DFT results

formula	symmetry	case	method	computed maximum gap around the Fermi energy [eV]	computed HOMO-LUMO gap [eV]
tin sesquioxide	C2/m, No. 12	neutral Sn vacancy defect (VSn) (3-fold site), 30-atom cell	vdW-DF3-opt2	0.957	0.000